[r²SCAN+U+rVV10] KCrSn2Br8 (P-1): cell volume per atom = 31 Å³ per atom
[HSE06 hybrid DFT] monoclinic Fe4OF7 (P2_1, #4): calculated bandgap = 1.7 eV